DFT results

PET-OMAD-S (machine-learned potential) run on Si2SnGe (space group Pm) finished: enthalpy of mixing ΔH_mix from the Pm end members SiGe and SiSn = -2.462 meV/atom